According to transition-state theory on r²SCAN+rVV10, MoO2Cl2 adsorbed on a full inhibitor layer of butylphosphonic acid (bound by BuPO3H2 + OH* → PC4H10O3* + H2O; 1.4 per nm²), less one molecule per cell, on W native oxide, modeled as a-WO3 with 4.1 OH/nm² (lateral cell area 1.46 nm², under 10 Pa of gas) (remark: not checked against measurements; one patch of a glass that a learned potential made; with estimated vibrations) has a log10 θeq of the intact molecule at 400 °C, neglecting reactions of -7.5.
According to transition-state theory on r²SCAN+rVV10, tricarbonyl(2,3-dimethylbutadiene)ruthenium adsorbed on bare W-terminated WC(0001) (lateral cell area 0.88 nm², under 10 Pa of gas) (remark: not checked against measurements) has a log10 θeq of the intact molecule at 250 °C, neglecting reactions of 0.0.
At the transition-state theory on optB88-vdW//r²SCAN+rVV10 level, bis(ethylcyclopentadienyl)ruthenium adsorbed on a full inhibitor layer of (dimethylamino)trimethylsilane (bound by SiMe3(NMe2) + H* → SiC3H9* + C2H7N; 2.8 per nm²), less one molecule per cell, on hydroxylated w-ZnO(0001) with 5.6 bridging OH nm⁻² (lateral cell area 1.44 nm², under 10 Pa of gas) (remark: not checked against measurements; the polar slab has an unscreened field; with estimated vibrations) shows a log10 θeq of the intact molecule at 250 °C, neglecting reactions of -3.5.
According to transition-state theory on rev-vdW-DF2//r²SCAN+rVV10, H2 adsorbed on amorphous Ta2O5 with 4.7 OH per nm², carrying the product of O-H* + MoOCl4 → O-MoOCl3* + HCl (1.27 nm² cell, gas at 10 Pa) (remark: not checked against measurements; one patch of a glass that a learned potential made; the precursor's own reaction is doubtful; the slab has a lower form) has a log10 θeq of the intact molecule at 250 °C, neglecting reactions of -7.8.
At the transition-state theory on r²SCAN+rVV10 level, tricarbonyl(trimethylenemethane)ruthenium adsorbed on clean CoSi2(111) surface with Si-Co-Si trilayer termination (lateral cell area 1.10 nm², under 10 Pa of gas) (remark: not checked against measurements; a lower, reacted state exists; includes a rearrangement of the surface; the adsorbed molecule has a nearly broken bond) shows a log10 θeq of the intact molecule at 250 °C, neglecting reactions of 0.0.
At the transition-state theory on r²SCAN+rVV10 level, MoO2Cl2 adsorbed on a full inhibitor layer of butylphosphonic acid (bound by BuPO3H2 → PC4H10O3* + ½ H2; 4.8 per nm²), less one molecule per cell, on Pt(111) (clean surface) (lateral cell area 1.67 nm², under 10 Pa of gas) (remark: not checked against measurements; the reference layer relaxed to a lower form; with estimated vibrations) shows a log10 θeq of the intact molecule at 400 °C, neglecting reactions of -0.5.
According to transition-state theory on optB88-vdW//r²SCAN+rVV10, bis(ethylcyclopentadienyl)ruthenium adsorbed on a full inhibitor layer of butanethiol (bound by BuSH → C4H9S* + ½ H2; 6.5 per nm²), less one molecule per cell, on pristine (110) surface of NiAl (lateral cell area 0.92 nm², under 10 Pa of gas) (remark: not checked against measurements; the reference layer relaxed to a lower form; with estimated vibrations) has a log10 θeq of the intact molecule at 250 °C, neglecting reactions of -5.2.
At the transition-state theory on rev-vdW-DF2//r²SCAN+rVV10 level, pentakis(dimethylamido)tantalum adsorbed on a full inhibitor layer of aniline (bound by aniline → C6H6N* + ½ H2; 3.9 per nm²), less one molecule per cell, on bare cubic TaN(100), distorted (1.54 nm² cell, gas at 10 Pa) (remark: not checked against measurements; its electronic state is in doubt; the ideal slab's distortion is peculiar to this cell; with estimated vibrations) shows a log10 θeq of the intact molecule at 250 °C, neglecting reactions of -8.4.
At the transition-state theory on optB88-vdW//r²SCAN+rVV10 level, bis(acetylacetonato)dicarbonylruthenium adsorbed on a full inhibitor layer of butanethiol (bound by BuSH → C4H9S* + ½ H2; 5.7 per nm²) on Ru(0001) (clean surface) (lateral cell area 1.57 nm², under 10 Pa of gas) (remark: not checked against measurements; with estimated vibrations) shows a log10 θeq of the intact molecule at 250 °C, neglecting reactions of -7.9.
At the transition-state theory on rev-vdW-DF2//r²SCAN+rVV10 level, H2O adsorbed on a full inhibitor layer of acetic acid (bound by AcOH → C2H3O2* + H*; 3.2 per nm²) on bare C54-phase TiSi2(001) (lateral cell area 1.57 nm², under 10 Pa of gas) (remark: r2SCAN+rVV10 missed its lab check on layers' densities and losses; includes a rearrangement of the surface; the slab has a lower form) shows a log10 θeq of the intact molecule at 250 °C, neglecting reactions of -5.4.
According to transition-state theory on r²SCAN+rVV10, (ethylcyclopentadienyl)(pyrrolyl)ruthenium adsorbed on a full inhibitor layer of acetic acid (bound by AcOH → C2H3O2* + ½ H2; 5.6 per nm²), less one molecule per cell, on pristine (100) surface of TiN (lateral cell area 1.78 nm², under 10 Pa of gas) (remark: not checked against measurements; its electronic state is in doubt; with estimated vibrations) has a log10 θeq of the intact molecule at 250 °C, neglecting reactions of -0.5.
According to transition-state theory on optB88-vdW//r²SCAN+rVV10, dicarbonyl(methylcyclopentadienyl)(nitrosyl)molybdenum adsorbed on native oxide of molybdenum, modeled as amorphous MoO3 with 4.1 OH per nm² (lateral cell area 1.46 nm², under 10 Pa of gas) (remark: not checked against measurements; one patch of a glass that a learned potential made) has a log10 θeq of the intact molecule at 250 °C, neglecting reactions of -3.0.
According to transition-state theory on r²SCAN+rVV10, MoO2Cl2 adsorbed on a full inhibitor layer of phenol (bound by phenol + OH* → C6H5O* + H2O; 4.1 per nm²), less one molecule per cell, on amorphous SiO2 surface with an OH density of 4.1 nm⁻² (lateral cell area 1.45 nm², under 10 Pa of gas) (remark: not checked against measurements; one patch of a glass that a learned potential made; the slab has a lower form; with estimated vibrations) has a log10 θeq of the intact molecule at 400 °C, neglecting reactions of -9.0.
At the transition-state theory on rev-vdW-DF2//r²SCAN+rVV10 level, H2O adsorbed on a full inhibitor layer of 1-hexyne (bound by BuCCH → C6H9* + ½ H2; 5.4 per nm²) on W(110) (clean surface) (lateral cell area 1.48 nm², under 10 Pa of gas) (remark: r2SCAN+rVV10 missed its lab check on layers' densities and losses) shows a log10 θeq of the intact molecule at 250 °C, neglecting reactions of -8.0.
According to transition-state theory on HSE06-D3(BJ)//r²SCAN+rVV10, tricarbonyl(trimethylenemethane)ruthenium adsorbed on a full inhibitor layer of (dimethylamino)trimethylsilane (bound by SiMe3(NMe2) → SiMe3(NMe2)*; 0.9 per nm²) on amorphous Al2O3 with 7.2 F per nm² (1.11 nm² cell, gas at 10 Pa) (remark: not checked against measurements; one patch of a glass that a learned potential made; the slab has a lower form; with estimated vibrations) has a log10 θeq of the intact molecule at 250 °C, neglecting reactions of -5.7.
At the transition-state theory on rev-vdW-DF2//r²SCAN+rVV10 level, MoF6 adsorbed on Ir(111) (clean surface) (lateral cell area 1.02 nm², under 10 Pa of gas) (remark: this method missed its lab check on desorption; the adsorbed molecule has a nearly broken bond) shows a log10 θeq of the intact molecule at 250 °C, neglecting reactions of -10.7.
According to transition-state theory on rev-vdW-DF2//r²SCAN+rVV10, Co(CO)3(NO) adsorbed on a full inhibitor layer of aniline (bound by aniline → C6H6N* + ½ H2; 5.4 per nm²) on Cu(111) (clean surface) (lateral cell area 1.48 nm², under 10 Pa of gas) (remark: not checked against measurements; with estimated vibrations) has a log10 θeq of the intact molecule at 250 °C, neglecting reactions of -11.2.
According to transition-state theory on r²SCAN+rVV10, MoCl5 adsorbed on Si(110) surface with each topmost Si atom capped by one hydrogen atom (lateral cell area 1.25 nm², under 10 Pa of gas) (remark: not checked against measurements) has a log10 θeq of the intact molecule at 250 °C, neglecting reactions of -8.8.
According to transition-state theory on r²SCAN+rVV10, SiH3Cl adsorbed on Si0.5Ge0.5(100)-(2×1):H (1 H per dimer atom) (lateral cell area 1.22 nm², under 10 Pa of gas) (remark: not checked against measurements; one random arrangement of the alloy) has a log10 θeq of the intact molecule at 250 °C, neglecting reactions of -9.2.
According to transition-state theory on r²SCAN+rVV10, H2 adsorbed on Cu2O(100) with 5.6 bridging OH per nm² (a model of copper's native oxide), carrying the product of O-H* + Ru(acac)2(CO)2 → O-Ru(acac)(CO)2* + Hacac (lateral cell area 1.43 nm², under 10 Pa of gas) (remark: not checked against measurements; the precursor's own reaction is doubtful; the reference surface relaxed to a lower form) has a log10 θeq of the intact molecule at 250 °C, neglecting reactions of -7.2.
According to transition-state theory on rev-vdW-DF2//r²SCAN+rVV10, MoO2Cl2 adsorbed on dimerized Ge(100)-(2×1) surface saturated with one H atom per dimer atom (lateral cell area 1.28 nm², under 10 Pa of gas) (remark: not checked against measurements) has a log10 θeq of the intact molecule at 250 °C, neglecting reactions of -9.6.
At the transition-state theory on r²SCAN+rVV10 level, tetrakis(dimethylamido)zirconium adsorbed on a full inhibitor layer of acetylacetone (enol) (bound by Hacac + OH* → C5H7O2* + H2O; 3.0 per nm²) on hydroxylated monoclinic ZrO2(-111), with 4.5 bridging OH per nm² (1.33 nm² cell, gas at 10 Pa) (remark: not checked against measurements; with estimated vibrations) shows a log10 θeq of the intact molecule at 250 °C, neglecting reactions of -9.5.
According to transition-state theory on HSE06-D3(BJ)//r²SCAN+rVV10, HfCl4 adsorbed on a full inhibitor layer of pinacolborane (bound by HBpin + H* → BC6H12O2* + H2; 1.7 per nm²) on amorphous Si3N4 with 4.3 NH2 and 4.3 NH per nm² (1.16 nm² cell, gas at 10 Pa) (remark: not checked against measurements; one patch of a glass that a learned potential made; the slab has a lower form; with estimated vibrations) has a log10 θeq of the intact molecule at 250 °C, neglecting reactions of 0.0.
According to transition-state theory on rev-vdW-DF2//r²SCAN+rVV10, HfCl4 adsorbed on a full inhibitor layer of aniline (bound by aniline + OH* → C6H6N* + H2O; 4.6 per nm²), less one molecule per cell, on hydroxylated monoclinic HfO2(-111), with 2.3 terminal OH and 2.3 bridging OH per nm² (1.31 nm² cell, gas at 10 Pa) (remark: not checked against measurements; with estimated vibrations) has a log10 θeq of the intact molecule at 250 °C, neglecting reactions of -9.9.